Calculated properties

Calculations on Ta2SiGe (Pmmm, No. 47) with DFT-PBE yield a D(EF) of 0.443 states/eV per atom and an average Fermi velocity of 7.292 10⁵ m/s. With DFT-r2SCAN, we obtain for Pt3Cd4 (C2/m, No. 12) a D(EF) of 0.372 states/eV per atom. Calculations on Nb3CrN4 (Imm2, No. 44) with optB88-vdW yield a D(EF) of 0.363 states/eV per atom. With PBE+D3(BJ), we obtain for InSb (P4/nmm, No. 129) (remark: doubtful) a D(EF) of 0.314 states/eV per atom and an average Fermi velocity of 6.258 10⁵ m/s. With DFT-PBEsol, we obtain for MnWSb2 (P-3m1, No. 164) (under an applied pressure of 1.5 GPa) (remark: doubtful: it relaxed to a cell whose proportions differ from the given one's by over 8%) a D(EF) of 0.821 states/eV per atom, an average Fermi velocity of 2.928 10⁵ m/s and a largest single-site spin moment (m_max) of 0.000 μB. Calculations on SrZrSi2 (Amm2, No. 38) with LDA+SOC yield a D(EF) of 0.528 states/eV per atom and an average Fermi velocity of 3.914 10⁵ m/s. With AM05, we obtain for cubic SrNbO3 (biaxially strained by -1.2% in the (001) plane) (remark: doubtful: the k-mesh, or the interpolation on it, may be too coarse) a D(EF) of 0.246 states/eV per atom. With revPBE, we obtain for TiBiFe2O6 (R3) a D(EF) of 1.227 states/eV per atom, a spin polarisation in the vicinity of the Fermi level of 12.14 % and a largest single-site spin moment (m_max) of 3.731 μB.